Compound  Symmetry  Method  Mean plasma frequency [eV]
CoTa  Pm-3m  r2SCAN, from the Fermi surface  3.66
Ir2Ru3V  P-62m  r2SCAN, from the Fermi surface  4.84
Ir2Mo  Cmcm  r2SCAN, from the Fermi surface  6.00
AlNiNd  P-62m  r2SCAN, from the Fermi surface  3.07